{"formula": "thallium hafnium chloride (Tl₂HfCl₆)", "sg": "Fm3̄m", "xc": "the Bethe-Salpeter equation (on r2SCAN's bands)", "lowest singlet exciton binding energy from the Bethe–Salpeter equation [eV]": 1.265, "energy of the first bright exciton relative to the lowest singlet exciton [meV]": 312, "energy difference ΔE between the first non-dark singlet state and the lowest singlet state [meV]": 312, "total oscillator strength per unit volume of the lowest-energy bright exciton [per nm³]": 2.59, "f_osc (first bright exciton, optimal polarization) [per nm³]": 2.6, "singlet–triplet exchange splitting of the lowest exciton [meV]": 194.0}
{"formula": "magnesite (magnesium carbonate)", "sg": "R3̄c", "xc": "the Bethe-Salpeter equation (on r2SCAN's bands)", "lowest singlet exciton binding energy from the Bethe–Salpeter equation [eV]": 3.504, "energy of the first bright exciton relative to the lowest singlet exciton [meV]": 1327, "singlet–triplet exchange splitting of the lowest exciton [meV]": 352.6}
{"formula": "CaLu₂O₄", "sg": "Fd3̄m", "case": "gap: HSE06", "xc": "the Bethe-Salpeter equation (on r2SCAN's bands)", "lowest singlet exciton binding energy from the Bethe–Salpeter equation [eV]": 0.479, "energy of the first bright exciton relative to the lowest singlet exciton [meV]": 0.000, "total oscillator strength per unit volume of the lowest-energy bright exciton [per nm³]": 2.98, "f_osc (first bright exciton, optimal polarization) [per nm³]": 3.0}
{"formula": "I₂OSi", "sg": "Cmc2₁", "xc": "the Bethe-Salpeter equation (on r2SCAN's bands)", "lowest singlet exciton binding energy from the Bethe–Salpeter equation [eV]": 1.535, "energy of the first bright exciton relative to the lowest singlet exciton [meV]": 16, "energy difference ΔE between the first non-dark singlet state and the lowest singlet state [meV]": 16, "total oscillator strength per unit volume of the lowest-energy bright exciton [per nm³]": 0.70, "f_osc (first bright exciton, optimal polarization) [per nm³]": 2.1, "singlet–triplet exchange splitting of the lowest exciton [meV]": 560.5}
{"formula": "CuLi₃O₃", "sg": "P4₂/mnm", "xc": "the Bethe-Salpeter equation (on r2SCAN's bands)", "lowest singlet exciton binding energy from the Bethe–Salpeter equation [eV]": 1.633, "energy of the first bright exciton relative to the lowest singlet exciton [meV]": 551, "energy difference ΔE between the first non-dark singlet state and the lowest singlet state [meV]": 51, "total oscillator strength per unit volume of the lowest-energy bright exciton [per nm³]": 0.31, "f_osc (first bright exciton, optimal polarization) [per nm³]": 0.5, "singlet–triplet exchange splitting of the lowest exciton [meV]": 601.9}
{"formula": "magnesium sulfate (MgSO₄)", "sg": "Cmcm", "xc": "the Bethe-Salpeter equation (on r2SCAN's bands)", "lowest singlet exciton binding energy from the Bethe–Salpeter equation [eV]": 1.131, "singlet–triplet exchange splitting of the lowest exciton [meV]": 430.4}
{"formula": "gold(I) chloride (AuCl)", "sg": "Ibam", "case": "gap: HSE06", "xc": "the Bethe-Salpeter equation (on r2SCAN's bands)", "lowest singlet exciton binding energy from the Bethe–Salpeter equation [eV]": 0.370, "singlet–triplet exchange splitting of the lowest exciton [meV]": 327.1}
{"formula": "magnesium hexafluorosilicate (MgSiF₆)", "sg": "R3̄", "xc": "the Bethe-Salpeter equation (on r2SCAN's bands)", "lowest singlet exciton binding energy from the Bethe–Salpeter equation [eV]": 1.986, "energy of the first bright exciton relative to the lowest singlet exciton [meV]": 683, "energy difference ΔE between the first non-dark singlet state and the lowest singlet state [meV]": 683, "total oscillator strength per unit volume of the lowest-energy bright exciton [per nm³]": 0.32, "f_osc (first bright exciton, optimal polarization) [per nm³]": 0.5}